Crystal & System & Method & Remark & Formation energy at the electrode's Fermi level (against N2 molecules) [eV] \\
\hline
nitrogen vacancy in a TiN(001)/m-HfO2(010)/TiN(001) electrode stack & interface 1, first electrode layer from the oxide, 5 titanium neighbours, N = 9.4×10¹³ cm⁻² & hybrid DFT (HSE06) & one site in one model; not checked against measurements & 2.88 \\